crystal & symmetry & functional & highest zone-centre line's slope with pressure [cm⁻¹ per GPa] & highest zone-centre line's Grüneisen parameter & highest Raman-active line's slope with pressure [cm⁻¹ per GPa] & least Grüneisen parameter of a zone-centre line above 50 cm⁻¹ & bulk modulus under hydrostatic pressure [GPa] & highest vibration at Γ, without the longitudinal shift [cm⁻¹] \\
\hline
MoAlGe & Fdd2 & r²SCAN & 3.29 & 1.47 & 3.29 & 0.90 & 173 & 387 \\